We ran HSE on ZrHfO4 (I41md) and found that its E_f is -3.58 eV per atom.
We ran OFR2 on W2Si3C5 (Imm2) (remark: doubtful: it includes the strain energy of another functional's geometry) and found that its E_f is 0.31 eV per atom.